At the LAK on r2SCAN geometries level, an In atom (neighbours O at 2.03, 2.10, 2.12 and 2.15 Å; nearest metal In at 3.04 Å; 2.24 Å from the defect) at an O vacancy (charge +1; the missing O was bonded to 4 In; nearest metals In at 1.8 Å, In at 2.1 Å, In at 2.2 Å, In at 2.6 Å and In at 3.6 Å) in amorphous InGaZnO_x (In/Ga/Zn molar ratio 4/1/1) (remark: not checked against measurements; a learned potential made the glass; the isotropic part lacks core polarization; this form is never the stable one in HSE06) shows a ¹¹⁵In isotropic hyperfine coupling constant of 88.0 MHz, a smallest-magnitude principal value of the ¹¹⁵In hyperfine tensor of 76.0 MHz, a principal value of A(¹¹⁵In) with the second-largest magnitude of 78.0 MHz and a principal value of A(¹¹⁵In) with the largest magnitude of 110 MHz.
At the HSE06 level, the As_i defect in rutile GeO2 (remark: a lower state may be missing; the guest may have taken a host atom's site; an unsure finite-size correction; the host's gap may be too narrow; this method missed its lab check) shows a transition level ε(+5/+3) measured from the VBM of 1.81 eV and a transition level ε(+5/+3) measured down from the CBM of 1.99 eV.
At the r2SCAN level, an O atom (bonded to 1 In, 1 Ga and 1 Zn; 2.83 Å from the defect) at an O vacancy holding one H (charge +1; as H on metal; the missing O was bonded to 2 In, 1 Ga and 1 Zn; nearest metals Ga at 1.7 Å, In at 2.4 Å, Zn at 2.6 Å, In at 2.8 Å and Zn at 3.2 Å) in amorphous form of InGaZnO4 (remark: such values missed their lab check; a learned potential made the glass) shows a ¹⁷O quadrupolar coupling constant C_Q of 5.08 MHz and an asymmetry parameter η of the electric field gradient tensor of 0.20.
According to r2SCAN, LuRh3B2 (P6/mmm) (remark: not checked against measurements) has a Fermi surface area (both spin channels included) of 24.3 Å⁻², an average carrier speed at the Fermi level of 6.29 ×10⁵ m/s and a Fermi-level DOS per atom of 0.346 states/(eV atom).
At the RPBE//r2SCAN+rVV10 level, the etch step (*O)SiF3 + CF2(g) → SiF3-CF2-*O (CF2 inserting into the Si-O back bond; once the site has reacted with 2 HF) on hydroxylated α-cristobalite SiO2(101) (4.9 OH/nm², single silanols) (supercell cross-section 1.63 nm²) (remark: not checked against measurements) shows a pre-reaction adsorption energy (negative = favorable) of -0.02 eV, a ΔE_rxn from isolated reactants to product of -0.37 eV and a net energy change from non-interacting reactants to product at the preferred site among those tested of -0.53 eV.
According to r2SCAN+rVV10//rev-vdW-DF2, the reaction SiH3I* → SiH3* + I* on Si-terminated ZrSi2(021) (axes c < a < b) (remark: not checked against measurements) has a ΔEr (each adsorbed species calculated separately) of -1.99 eV.
According to RPBE//r2SCAN+rVV10, the reaction WCl5 → WCl4* + Cl* (dissociative adsorption) on bare Mo(110) (1.12 nm² cell) (remark: not checked against measurements) has an energy of reaction, from isolated reactants to product of -3.90 eV and a product energy referenced to the separated reactants, at the energetically preferred site found of -4.56 eV.
At the r2SCAN ΔSCF on r2SCAN+rVV10 geometries level, an F atom (bonded to W, and to Ru of the surface; F-W 1.99 Å, F-surface Ru 2.25 Å; one of 3 alike) of intact adsorbed WF6 on pristine ruthenium (0001) substrate (surface concentration Γ = 0.99 nm⁻²) (remark: its lab check passed, but had no case like this) shows a F 1s core-electron binding energy (CEBE) from EF on a scale anchored to one measured line of 684.07 eV.
At the ωB97X-D3(BJ) level, gaseous Rh(EtCp)⁻ (quartet, anion of: (ethylcyclopentadienyl)rhodium) shows a zero-point vibrational energy of 3.781 eV.
At the r2SCAN ΔSCF on r2SCAN+rVV10 geometries level, a C atom (in C6H14NSi; bonded to H, N and 2 C; one of 2 alike) of reacted SiH3(NiPr2) (split into C6H14NSi (on Rh) and 3 × H (on Rh)) on pristine rhodium (111) substrate (surface concentration Γ = 1.01 nm⁻²) (remark: not checked against measurements; other products may be lower; the hole is probably overscreened in this small cell; a charge-transfer final state, so the main line may lie higher) shows a core-level C 1s binding-energy shift (relative to C bonded to H, N and 2 C in gaseous SiH3(NiPr2), after adding the adsorbate-free surface's work function) of -0.34 eV and a final-state (screening) part of the C 1s shift (relative to C bonded to H, N and 2 C in gaseous SiH3(NiPr2), after adding the adsorbate-free surface's work function) of -1.44 eV.
At the scalar-relativistic MP2 level, an isolated Si⁰–Zr⁰ atom pair (spin-polarized (unrestricted), lowest state found) (remark: unlike r2SCAN's) shows a number of unpaired electrons (nα − nβ) at r = 1.3 Å of 0.00, a number of unpaired electrons (nα − nβ) at r = 1.4 Å of 0.00, a number of unpaired electrons (nα − nβ) at r = 1.5 Å of 0.00 and a number of unpaired electrons (nα − nβ) at r = 2.2 Å of 2.
According to LAK + Boltzmann transport with a constant mean free path, Lu2NiSn6 (Cmmm, orthorhombic) (geometry optimized at the r²SCAN level, axis convention a < c < b) (remark: the same calculation in r2SCAN missed its lab check; so anisotropic that a polycrystal's value can lie far from the mean) has an effective carrier density derived from the magnitude of the averaged Hall coefficient at 295 K of 1.67 ×10²² cm⁻³ and a Hall mobility μH at 295 K per nanometer of mean free path of 1.97 cm²/(V s).
According to HSE06 ΔSCF on r2SCAN geometries, a Ga atom (with a share of the trapped electrons; neighbours O at 1.89, 1.91 and 1.95 Å; nearest metal In at 2.64 Å; 1.43 Å from the defect) at an O vacancy (charge 0; the missing O was bonded to 1 In and 2 Ga; nearest metals Ga at 1.4 Å, In at 1.7 Å, Ga at 2.9 Å, Zn at 3.3 Å and Ga at 3.4 Å) in amorphous InGaZnO_x (In/Ga/Zn molar ratio 1/2/1) (remark: not checked against measurements; a learned potential made the glass) has a Ga 2p binding energy relative to the average for gallium in the defect-free film of -0.49 eV.
According to RPBE + defect scattering theory, Cl on Al's site in Al8Mo3 (C2/m) (the 4i Al site whose nearest neighbor is Mo at 2.55 Å, cell with β = 101°) (remark: not checked against measurements; only the initial slope, as a whole at.% may add far less; may not be converged with the cell's size) has an average residual resistivity per at.% over crystal directions, dilute limit of 503 μΩ cm per at.%.
At the PBEsol ΔSCF on r2SCAN+rVV10 geometries level, an F atom (in F4H2MoN; bonded to Mo; accepting an H bond from N; one of 3 alike) of the adsorbed product of the step N-MoF5* + NH3 → N-MoF4(NH2)* + HF (earlier: MoF6 binds at N-H and loses F as HF) on β-Si3N4 (0001) with surface densities of 6.0 nm⁻² for NH2 and 6.0 nm⁻² for NH (surface concentration Γ = 0.67 nm⁻²) (remark: not checked against measurements; the product may have lower forms) shows a F 1s core-level shift (CLS) from the line of F bound to Mo in gas-phase MoF6 of -5.32 eV.
According to PBE0-D3(BJ)//ωB97X-D3(BJ), the gas-phase dissociative ionization e⁻ + TeH(NMe2) → TeH⁺ + NMe2 + 2 e⁻ (remark: not checked against measurements) has a thermochemical threshold at 0 K of 10.64 eV.